Calculations on Zr incorporated on the Al sublattice neighboring Ca incorporated on the Al sublattice in sapphire (Al2O3) (lowest-energy configuration for each charge state) with DD-r²SCAN (remark: not checked against measurements) yield a relaxation volume in charge state +1 with the Fermi level at the valence band maximum of 23.1 Å³ and a defect relaxation volume in charge state +1 at EF = E_CBM of 31.2 Å³.
With DD-r²SCAN, we obtain for Nb incorporated on the Hf sublattice neighboring C incorporated on the O sublattice in monoclinic HfO2 (lowest-energy configuration for each charge state) (remark: not checked against measurements) a relaxation volume in charge state -1 with the Fermi level at the valence band maximum of 3.5 Å³, a defect relaxation volume in charge state -1 at EF = E_CBM of 2.3 Å³, a slope of defect formation energy vs. (001) biaxial tensile strain, charge state -1, Fermi level at VBM of -25 meV/% and a strain derivative of the defect formation energy under uniaxial tension along [100], charge state -1, Fermi level at the VBM of -57 meV/%.